Calculated properties

HSE06 predicts that the H(i)–B(Ga) pair in zincblende GaAs (space group #216) (charge 0, spin 1/2, about C3v symmetry, nucleus: As with 1 H at 2.02 Å and 3 Ga at 2.42 to 2.43 Å, with the most spin) has a CQ(⁷⁵As) of 102 MHz, a nuclear quadrupole coupling asymmetry η of 0.00, a site spin magnetisation (Voronoi-cell integration) of 0.530 electrons, a s-projected spin magnetization within the atom's PAW sphere of 0.016 electrons, a p-projected spin magnetization within the atom's PAW sphere of 0.309 electrons and an atomic d spin population ρd (PAW sphere) of -0.001 electrons.